Formula  Space group  Case  Method  Remark  Result
amorphous HfO2 on amorphous Al2O3  -  O atom (bonded to 2 Al at 1.81 to 1.84 Å and 1 Hf at 2.10 Å; 0.5 Å into the amorphous HfO2 from the interface) in a stack  HSE06 ΔSCF  atoms' shifts narrowly missed their lab check; one small model of the interface  O 1s binding energy shift relative to the average inside the amorphous HfO$_2$ 0.25 eV
Nb (niobium)  Im$\bar{3}$m  under (001)[100] shear, all other stress components relaxed  r2SCAN meta-GGA  this method missed its lab check; the structure may change to another form before the highest stress  theoretical strength as a fraction of the shear modulus (τ$_{th}$/μ) 1.217
wurtzite Al$_{0.75}$Sc$_{0.25}$N with 16.7% Ga on the cation sublattice  -  (0001)-oriented film at -3% epitaxial strain, biaxial, one Al$_{28}$Sc$_{12}$Ga$_8$N$_{48}$ special quasirandom structure, uniform switching through the hexagonal layered (h-BN-type) phase  DFT (PBEsol)  -  P$_s$ along c (ΔP/2) 135.2 μC cm⁻²
InGaZnO$_4$ (amorphous, low density, 4.75 g/cm³)  -  O atom (bonded to 4 Zn; 3.39 Å from the defect) at an O vacancy (charge 0; the missing O was bonded to 1 In and 3 Zn; nearest metals Zn at 1.6 Å, In at 1.6 Å, Zn at 2.3 Å, Zn at 3.0 Å and Zn at 3.1 Å)  HSE06 on r2SCAN geometries  such values missed their lab check; a learned potential made the glass; includes a lasting rearrangement of the glass  ¹⁷O quadrupolar coupling constant C_Q -2.26 MHz
half-monolayer (2×1) phase of O in triply coordinated sites on Mo(110)  -  surface Mo atom (bonded to 2 O and 10 Mo, and to F of the adsorbate; 1.1 Å below the adsorbate-free surface's top heavy atom) beside reacted SiF4 (split into F3Si (on O) and F (on Mo)), adsorbed at an areal density of 0.89/nm²  r2SCAN on r2SCAN+rVV10 geometries  other products may be lower  ground-state Bader charge of Mo 0.77 e; final-state partial charge on Mo from Bader analysis, including the charge of the core hole 0.31 e
Ru(0001) (clean surface)  -  C atom (in C6H13S; bonded to 2 H, C and S) of reacted HexSH (split into C6H13S (on Ru) and H (on Ru)), adsorbed at an areal density of 0.99/nm²  r2SCAN ΔSCF on r2SCAN+rVV10 geometries  its lab check passed, but had no case like this; other products may be lower  C 1s core-level binding energy relative to E$_F$ (calibrated against one experimental peak) 284.87 eV
anatase (titanium dioxide)  -  Fe-for-Ti substitution, charge 0, spin 2, about D2d symmetry, nucleus: O with 1 Fe at 1.83 Å and 2 Ti at 2.01 Å, 1.83 Å from the atom with the most spin, mean of 2 alike  HSE06 hybrid DFT  -  net p-electron spin within the atom's projector augmented-wave sphere -0.006 electrons
Zr(NMe2)4 adsorbed on Si0.5Ge0.5(100)-(2×1), with one H on each dimer atom  -  molecular adsorbate, areal density 0.82 nm⁻²  HSE06-D3//r2SCAN+rVV10  not checked against measurements; one random arrangement of the alloy  adsorbate binding energy E$_b$ (more negative = stronger binding) -0.84 eV
bulk InAs (F-43m) in which 3.12% of the arsenic sites are occupied by germanium (impurity density 5.6×10²⁰ cm⁻³)  -  neutral dopant repeated periodically, cell clamped at the dopant-free r2SCAN+rVV10 lattice, SO coupling ignored  TASK on r2SCAN geometries  not checked against measurements  valence-band shift ΔE$_v$ relative to the undoped crystal, aligned at the host cores 0.121 eV; unfolded spectral weight of the valence band maximum 93 %; proportion of the VBM wavefunction residing on Ge 6.8 %; ΔE$_{CBM}$ (doped minus undoped, host cores aligned) 0.080 eV; Bloch spectral weight of the CB edge 99 %; germanium character of the conduction band edge 1.6 %
FNO adsorbed on the clean Cu(111) surface  -  coverage 1.14 per nm², reacted: split into F (on Cu) and NO (on Cu), 1 F-N bond opened  r2SCAN+rVV10  -  summed Bader charge over the original adsorbate atoms -1.27 e; Φ(with adsorbate) − Φ(without adsorbate) 0.33 eV
two-atom system of uncharged Li and Tc in free space  -  lowest state identified, spin-unrestricted SCF  scalar-relativistic CCSD(T)  unlike r2SCAN's  twice the total spin projection (2S_z) at 1.4 Å 2
substrate-free film of 8 cation layers cut parallel to (11$\bar{2}$0) from a wurtzite-type GaN crystal (P63mc)  -  uncovered surfaces  r2SCAN+rVV10  not checked against measurements  surface stress f$_{xx}$ (x along the 5.19 Å cell edge, tensile > 0) -0.81 N/m; surface stress component perpendicular to the 5.19 Å axis (positive in tension) -0.72 N/m; absolute shear surface stress along the 5.19 Å lattice vector 0.00 N/m
perovskite SrTiO3 with 1 Ti for Sr and 1 Sr vacancy in 8 formula units  -  lowest arrangement found, stress-free, space group Pm, pseudocubic axes a ≤ b ≤ c, single domain at 0 K and fixed strain  DFT-LDA  the same calculation in r2SCAN+rVV10 missed its lab check; functionals give different space groups; the cell is polar, so this may be a frozen ferroelectric's response; omits the quantum motion that keeps real SrTiO3 non-polar  Tr(ε$_{static}$)/3 80.8; zero-frequency relative permittivity along a 156; static dielectric constant along b 57.2; static relative permittivity along the c axis 29.2
bare W(110)  -  reaction [C8H20NSi]* + HfCl4 → Cl* + [C8H20NSi]HfCl3* at a full inhibitor layer of butyl(dimethylamino)dimethylsilane (bound by SiMe2(nBu)(NMe2) → SiC8H20N* + ½ H2; 2.0 per nm²), 1.48 nm² cell, gas at 10 Pa  transition-state theory on optB88-vdW//r2SCAN+rVV10  not checked against measurements; from a constrained structure, not a true saddle; the product can fall back, so it assumes a further step that takes 1 s; with estimated vibrations  log10 of the net rate per site in s⁻¹ at 150 °C, ignoring competing reactions -18.5; log10 of the net rate per site in s⁻¹ at 250 °C, ignoring competing reactions -17.6; log10 of the net rate per site in s⁻¹ at 350 °C, ignoring competing reactions -17.0
TiN(111), with a full layer of NH in the places of the next N  -  H2 adsorbed, 0.93 nm² cell, gas at 10 Pa  transition-state theory on optB88-vdW//r2SCAN+rVV10  not checked against measurements  log10(θ) at adsorption-desorption equilibrium for the intact molecule, 250 °C, reactions ignored -7.7
gas-phase reaction TiCp2Br2 → TiCp2Br + Br  -  -  PBE0-D3(BJ)  -  R(Ti-Br_LG) in the reactant, LG = leaving group 2.494 Å; total Wiberg-Mayer bond order to the dissociating ligand 0.80; relaxed force constant of the dissociating bond 114 N/m; q$_{Bader}$(leaving ligand) in the reactant -0.60 e; vertical bond dissociation energy, electronic energy only 306 kJ/mol
the gas-phase dissociative ionization e⁻ + SiCl(NH2)2 → SiCl(NH2)⁺ + NH2 + 2 e⁻  -  -  CCSD(T)//ωB97X-D3(BJ)  not checked against measurements  thermochemical reaction threshold ΔE(0 K) 11.48 eV
a-InGaZnO (In:Ga:Zn = 1:3:2)  -  Ga atom (bonded to 4 O; 3.03 Å from the defect) at an O vacancy (charge +2; the missing O was bonded to 2 In and 1 Ga; nearest metals Ga at 2.0 Å, Ga at 2.4 Å, In at 2.4 Å, In at 3.0 Å and Ga at 3.0 Å)  r2SCAN meta-GGA  such values missed their lab check; a learned potential made the glass; includes a lasting rearrangement of the glass  NQCC C_Q for Ga-71 15.0 MHz; electric-field-gradient (EFG) asymmetry η 0.57
CpH adsorbed on N-terminated ε-TaN(10-11)  -  -  rev-vdW-DF2  this method missed its lab check on binding energies  adsorption free energy in the harmonic approximation at 200 °C and 10 Pa -1.29 eV; adsorption free energy in the harmonic approximation at 300 °C and 10 Pa -0.99 eV; adsorption free energy in the harmonic approximation at 400 °C and 10 Pa -0.70 eV
SiH(NMe2)3 adsorbed on a free sheet of graphene  -  coverage 0.77 per nm², intact  r2SCAN+rVV10  not checked against measurements  adsorbate binding energy E$_b$ (more negative = stronger binding) -0.57 eV
a-InGaZnO (In:Ga:Zn = 1:1:2)  -  In atom (bonded to 4 O at 2.05 to 2.11 Å), quenched, defect-free, sample ID 3  LAK on r2SCAN geometries  such values missed their lab check, which had only other elements; a learned potential made the glass  quadrupole coupling constant C_Q of ¹¹⁵In -148 MHz
gas-phase dissociation Pt(MeCp)Me3 → PtMe3 + MeCp  -  -  B2GP-PLYP-D3(BJ)//ωB97X-D3(BJ)  not checked against measurements  BDE at 0 K 3.51 eV
Si-O bond-breaking reaction of the SiON model cluster Si(NH$_2$)$_2$(OH)-OSiH$_3$ by acid hydrolysis with H$_3$O⁺ as the aqueous etchant  -  explicit solvation by 3 further H2O, 1 mol dm⁻³ etchant, by an associative mechanism  PBE0-D3(BJ)/SMD//B3LYP-D4  this method missed its lab check  G$_{rel}$ (TS4, Si-O formation, 25 °C, zero at separated reactants) -25.1 kJ/mol; Gibbs free energy change from the separated reactants to the fourth intermediate (an adduct) at 25 °C -39.2 kJ/mol; Gibbs free energy of the fifth transition state (3 H transfers) relative to the separated reactants at 25 °C -15.5 kJ/mol; ΔG(INT5, adduct) at 25 °C relative to separated reactants -16.8 kJ/mol; Gibbs free energy of TS6 (Si-O bond cleavage) relative to the separated reactants at 25 °C -9.0 kJ/mol; product-complex free energy at 25 °C, referenced to the free reactants -58.7 kJ/mol
a-InGaZnO (In:Ga:Zn = 10:1:1)  -  O atom (bonded to 4 In at 2.14 to 2.40 Å), quenched, defect-free, sample ID 2  HSE06 on r2SCAN geometries  such values missed their lab check; a learned potential made the glass  ¹⁷O quadrupolar coupling constant C_Q 3.99 MHz